DFT results

an O vacancy holding one H in amorphous Al-Sn-Zn oxide (Al:Sn:Zn = 1:2:4) (mean over sites) was studied in HISS (remark: a learned potential made the glass; not checked against measurements), where its lowest single-hop barrier from metal-bound H to hydroxyl, charge state +1 equals 1.46 eV and its minimum single-hop migration barrier of H among metal sites, q = +1 equals 1.60 eV.
interstitial Cl in amorphous InGaZnO4 (mean over sites) was studied in r2SCAN (remark: a learned potential made the glass; not checked against measurements; a lower hop is often missed; one hop doesn't show how mobile it is), where its minimum single-hop activation energy for Cl migration, q = -1 equals 1.20 eV.